Y3SnN2 (space group P63/mmc) by r2SCAN+rVV10 -> total magnetic moment per atom 0.0 μB per atom
Mg2SnF6 (space group C2/c) by HSE06 -> total magnetic moment per atom 0.0 μB per atom
α-CaZn2P2O8 by HSE06 -> total magnetic moment per atom 0.0 μB per atom
Ir5Cr (space group Cmmm, #65) by r²SCAN -> total magnetic moment per atom 0.2 μB per atom
ZrSi2O6 (space group C2/c, #15) by r2SCAN+rVV10 -> total magnetic moment per atom 0.0 μB per atom
SnBeAg2Te4 (space group I-4, #82) by r2SCAN+rVV10 -> total magnetic moment per atom 0.0 μB per atom
Bi4Sm5Te (space group I4/m, #87) by r2SCAN+rVV10 (remark: 4f moments left out) -> total magnetic moment per atom 0.0 μB per atom
Be2ZnS3 (space group Fdd2, #43) by HSE06 -> total magnetic moment per atom 0.0 μB per atom
Co8MnY3 (space group R-3m, #166) by r²SCAN -> total magnetic moment per atom 1.2 μB per atom
Rb3SnO3NH2 (space group P-1, #2) by r²SCAN -> total magnetic moment per atom 0.0 μB per atom
Li3CrO4 (space group Pmn21) by r2SCAN+U -> total magnetic moment per atom 0.1 μB per atom
Pd2YSr (space group P2_1/m, #11) by r2SCAN+rVV10 -> total magnetic moment per atom 0.0 μB per atom
Bi16SnO19(SO3)7 (space group P1) by HSE06 -> total magnetic moment per atom 0.0 μB per atom
Ta3SiC (space group Cmcm, #63) by r²SCAN -> total magnetic moment per atom 0.0 μB per atom
Ta3HfB4 (space group Pmm2, #25) by r²SCAN -> total magnetic moment per atom 0.0 μB per atom
V3S4 (space group C2/m) by r2SCAN+rVV10 -> total magnetic moment per atom 0.0 μB per atom
Ag2TeO3 (space group P2_1/c, #14) by HSEsol -> total magnetic moment per atom 0.0 μB per atom
Y2AgZn16 (space group R3m) by r²SCAN -> total magnetic moment per atom 0.0 μB per atom
MgSi2B2O8 (space group P-1, #2) by r2SCAN+rVV10 -> total magnetic moment per atom 0.0 μB per atom
U2Y3O10 (space group C2/m, #12) by r²SCAN (remark: the magnetic order is undecided) -> total magnetic moment per atom 0.1 μB per atom
Mg15TaSi16O48 (space group Cm) by r²SCAN (remark: the magnetic order is undecided) -> total magnetic moment per atom 0.0 μB per atom
IrCa (space group R-3m, #166) by r2SCAN+rVV10 -> total magnetic moment per atom 0.4 μB per atom
Al2Sr3O6 (space group I-4, #82) by HSE06 -> total magnetic moment per atom 0.0 μB per atom
Mo2NbTi2 (space group R-3m, #166) by r²SCAN (remark: the magnetic order is undecided) -> total magnetic moment per atom 0.1 μB per atom